When an O atom (in O3Ru; bonded to Ru, and to Si of the surface) of reacted RuO4 (split into O2Ru (on Ge and Si), O (on Si) and O (on Ge and Si)) on Si0.5Ge0.5(100), with OH on each dimer's Si and H on its Ge, on alternate sides of the row (coverage 0.82 per nm²) is calculated with r2SCAN on r2SCAN+rVV10 geometries (remark: one random arrangement of the alloy; other products may be lower), the net Bader charge of the oxygen atom in the ground state is -1.31 e. We ran r2SCAN on Ca on Zr's site next to Cl on O's site in monoclinic ZrO2 (space group P21/c) (charge -1, on the O site with 3 Zr at 2.05 to 2.16 Å) and found that its partial charge q from Bader analysis of one O atom 2.2 Å away from the defect center, the lower in signed value of 2 types there is -1.35 e, its Bader charge of one O atom 2.2 Å from the defect center (higher value of the 2 types at that distance) is -1.29 e, its Q_O (Bader, single atom at r = 2.3 Å from the defect centre) is -1.34 e, its Q_O (Bader, single atom at r = 2.6 Å from the defect centre) is -1.29 e, its Q_Zr (Bader, single atom at r = 2.8 Å from the defect centre) is 2.58 e and its Q_Zr (Bader, single atom at r = 2.9 Å from the defect centre) is 2.59 e. We ran r2SCAN on r2SCAN+rVV10 geometries on an O atom (bonded to H and C, and to Ga of the surface) of intact adsorbed MeOH on bare In0.5Ga0.5As(110) surface (surface coverage 0.69 nm⁻²) (remark: the alloy is an ordered stand-in) and found that its net Bader charge of the oxygen atom in the ground state is -1.22 e, its atoms-in-molecules (AIM) charge on O with the core vacancy present and its charge counted is -0.79 e and its adsorbate's uptake of Bader electrons in response to core ionisation (overstates the charge transfer) is 0.30. We ran r2SCAN on C(Al)-Ca(Al) in corundum (Al2O3) (charge state -2) and found that its 2-atom average of the O net atomic charge (Bader) at 2.9 Å from the defect center is -1.65 e, its Q_O (Bader, single atom at r = 3.2 Å from the defect centre) is -1.64 e, its Q_O (Bader, single atom at r = 3.3 Å from the defect centre) is -1.64 e, its Q_Al (Bader, single atom at r = 3.5 Å from the defect centre) is 2.52 e, its Q_O (Bader, single atom at r = 3.7 Å from the defect centre) is -1.62 e and its Q_O (Bader, single atom at r = 4.0 Å from the defect centre) is -1.64 e. We ran r2SCAN on r2SCAN+rVV10 geometries on a surface O atom (bonded to 3 Hf, and to Zr of the adsorbate; 0.9 Å below the adsorbate-free surface's top heavy atom) beside the adsorbed product of the step ZrCl4 → ZrCl3* + Cl* on clean monoclinic HfO2(-111) slab (surface coverage 0.76 nm⁻²) (remark: the product may have lower forms) and found that its net Bader charge of the oxygen atom in the ground state is -1.37 e and its atoms-in-molecules (AIM) charge on O with the core vacancy present and its charge counted is -0.84 e. When Mg(Al)-V(Al) in rhombohedral LaAlO3 (charge -2, atom: O with 1 O at 1.49 Å and 3 La at 2.32 to 3.21 Å, 1.6 Å from the defect) is calculated with r2SCAN, the net Bader charge on O in the ground state is -0.71 e and the Δq_Bader(O) relative to the pristine bulk is 0.84 e. We ran r2SCAN on Hf on Ge's site next to P on Ge's site in alpha-quartz GeO2 (space group P3121) (charge +1) and found that its Q_O (Bader, single atom at r = 0.7 Å from the defect centre) is -1.46 e, its Q_O (Bader, single atom at r = 2.1 Å from the defect centre) is -1.45 e, its Q_O (Bader, single atom at r = 2.6 Å from the defect centre) is -1.25 e, its Q_O (Bader, single atom at r = 2.7 Å from the defect centre) is -1.45 e, its Q_O (Bader, single atom at r = 2.8 Å from the defect centre) is -1.26 e and its partial charge q from Bader analysis of one O atom 2.9 Å away from the defect center, the lower in signed value of 2 types there is -1.45 e. We ran r2SCAN on r2SCAN+rVV10 geometries on a surface O atom (bonded to Mo of the adsorbate; 3.5 Å above the adsorbate-free surface's top heavy atom) beside reacted MoF6 (split into F5MoO (with O from the slab, on In) and F (on In)) on hydroxylated bixbyite In2O3(111) surface with 3.4 bridging OH groups per nm² (surface coverage 0.56 nm⁻²) (remark: other products may be lower) and found that its net Bader charge of the oxygen atom in the ground state is -0.70 e.